Computed values

LiCo6Ge6 (P6/mmm, hexagonal)
functional: DFT-HSE06
density of states within about 0.4 eV of the Fermi level: 0.299 states/eV per atom

BaTiBi3 (P6_3/mmc, hexagonal), substitutional Ca on the Ba site (CaBa), 1 out of 6
functional: r2SCAN+rVV10
density of states within about 0.4 eV of the Fermi level: 0.591 states/eV per atom

YHfCu4 (P4/mmm, tetragonal)
functional: DFT-PBEsol
density of states within about 0.4 eV of the Fermi level: 0.407 states/eV per atom
shear modulus (Hill average): 40.53 GPa
Young's modulus (Hill average): 109.0 GPa
elastic constant C11: 134.9 GPa
elastic constant C12: 106.7 GPa
elastic constant C13: 99.31 GPa

FeCo7Ni2 (P3m1, trigonal), substitutional Ru on the Co site (RuCo) (site 2 of 7), doped with 14.3% ruthenium
functional: DFT-HSE06
density of states within about 0.4 eV of the Fermi level: 0.414 states/eV per atom
spin polarisation near the Fermi level: -37.36 %
net spin moment of the cell: 17.38 μB
largest spin moment on one atom: 3.161 μB